First-principles data

crystal & space group & method & computed direct band gap [eV] \\
\hline
trigonal InAu2LaO4 & No. 164 & r2SCAN+D3(BJ)-ATM & 1.240 \\
tetragonal ZnCd2Mg3S6 & No. 115 & LAK & 3.160 \\